DFT results

r2SCAN+rVV10 run on C5H4N2O3Se2 (P-1, no. 2), at 6 GPa finished: average volume per atom = 9.6 Å^3/atom
r2SCAN meta-GGA run on Ba1 Hf1 S4 Sr1 (P21/m, no. 11) finished: average volume per atom = 29.2 Å^3/atom